When AuAg<sub>2</sub>TlTe<sub>2</sub> (space group C2/m, no. 12) is calculated with r²SCAN+rVV10, the volume per atom is 25.8 Å^3/atom.

We ran VASP (PBEsol, Makov-Payne) on a 4-fold vacancy next to a single Mg atom in polar HfO<sub>2</sub> (Δμ(O) = −2 eV) and found that its thermodynamic trap depth for the first electron is 1.32 eV, its relaxation energy of the first added electron is 1.13 eV and its effective correlation energy U is 0.242 eV.